Computed values

Nb3WS8 in R3m was studied in rVV10 (remark: without LO-TO splitting), where its highest Γ-point phonon frequency equals 379 cm^-1. monoclinic KRbLi2Cd2O4 in Cm was studied in r2SCAN-L, where its volume per atom equals 15.1 Å³/atom. KHClI in Pm (at 8 GPa) was studied in r2SCAN meta-GGA, where its calculated smallest direct gap equals 3.820 eV. Within MACE-MPA-0 (machine-learned potential), orthorhombic ZrCoZn in Cmcm (+1.6% [001] uniaxial strain, lateral dimensions fixed) (remark: without LO-TO splitting) is found to have a highest Γ-point phonon frequency of 220 cm^-1.